Computed values

Formula; Symmetry; System; Method; Enthalpy of solution of F substituting for N [eV]; E_sol(F_N) at the solubility limit [eV]; Change in supercell volume on replacing one nitrogen atom with fluorine [Å3]
orthorhombic HfTaN2; Pbcm; dilute F impurity; r2SCAN meta-GGA; -1.21; 3.50; 3.6